Calculated properties

GeSi2 in I41/amd, No. 141, under 1 GPa pressure
functional: r2SCAN meta-GGA
minimum optical phonon frequency ω_min at the Γ point (imaginary modes negative): 113.8 cm^-1
orientation-averaged phonon thermal conductivity at 300 K: 72.52 W/(m·K)
basal-plane (⊥ c) lattice thermal conductivity at T = 300 K: 81.45 W/(m·K)
lattice thermal conductivity (κxx + κyy + κzz)/3 at 300 K with one isotope per element: 85.02 W/(m·K)

Zn2PBr in I-42d, No. 122
functional: DFT (PBEsol)
minimum optical phonon frequency ω_min at the Γ point (imaginary modes negative): 47.29 cm^-1
direction-averaged optical dielectric constant: 6.715
orientationally averaged refractive index in the long-wavelength limit: 2.591

SrPt2Cu3 in P6/mmm, No. 191
functional: SevenNet-l3i5 (machine-learned potential)
minimum optical phonon frequency ω_min at the Γ point (imaginary modes negative): 67.03 cm^-1

AgInAt4 in I-4, No. 82, (001) plane strained biaxially by -1.6%
functional: DFT (PBEsol)
minimum optical phonon frequency ω_min at the Γ point (imaginary modes negative): 19.94 cm^-1

InSbTeO6 in P312, No. 149
functional: HSE06 hybrid DFT
minimum optical phonon frequency ω_min at the Γ point (imaginary modes negative): 39.42 cm^-1

Cs2KRbPt2C4 in Cm, No. 8
functional: r2SCAN meta-GGA
minimum optical phonon frequency ω_min at the Γ point (imaginary modes negative): 32.60 cm^-1

BaZnGa in P63/mmc, No. 194, lattice fixed to that of SrZnGa
functional: DFT (PBEsol)
minimum optical phonon frequency ω_min at the Γ point (imaginary modes negative): 72.99 cm^-1

In3Al4P4As3 in R3m, No. 160, under 2 GPa pressure
functional: PET-OMat-S (machine-learned potential)
minimum optical phonon frequency ω_min at the Γ point (imaginary modes negative): 31.76 cm^-1

Sr2Ca2As2S in I4/mmm, No. 139
functional: r2SCAN meta-GGA
minimum optical phonon frequency ω_min at the Γ point (imaginary modes negative): -28.44 cm^-1

Y2RhNi in P4/mmm, No. 123
functional: DFT (PBEsol)
minimum optical phonon frequency ω_min at the Γ point (imaginary modes negative): 87.95 cm^-1

TiCoNiAl in Pmmm, No. 47
functional: EAM (force field)
minimum optical phonon frequency ω_min at the Γ point (imaginary modes negative): -64.52 cm^-1

InGa4PAs4 in R3m, No. 160, (0001) plane strained biaxially by +1.5%, remaining dimensions unchanged
functional: DFT (PBEsol)
minimum optical phonon frequency ω_min at the Γ point (imaginary modes negative): 37.94 cm^-1

LiAlTe2 in P-3m1
functional: PET-MAD-S 1.6 (machine-learned potential)
minimum optical phonon frequency ω_min at the Γ point (imaginary modes negative): 91.46 cm^-1

Ca2InGaN2 in P4mm, at 6 GPa
functional: PET-OMat-S (machine-learned potential)
minimum optical phonon frequency ω_min at the Γ point (imaginary modes negative): 115.2 cm^-1

Mo2CoB2 in Immm, No. 71, (001) plane strained biaxially by -0.5%
functional: PET-OMAD-S (machine-learned potential)
minimum optical phonon frequency ω_min at the Γ point (imaginary modes negative): 212.6 cm^-1

FeGa2Si in P63/mmc, No. 194, (0001) plane strained biaxially by -3.6%
functional: HISS
minimum optical phonon frequency ω_min at the Γ point (imaginary modes negative): 120.3 cm^-1